DFT results

optB88-vdW gives an orthorhombic NbV2C(010) slab in Cmcm (13.2 Å slab) a calculated band gap of 0.00 eV.